cobalt diselenide, thin film exposing the (100) face, about 9 Å thick, with Te for the outermost Se
functional: DFT (r2SCAN)
calculated band gap E_g: 0.00 eV

Cd2 Hg1 Te3 (space group Cc)
functional: hybrid DFT (HSE06)
calculated band gap E_g: 0.97 eV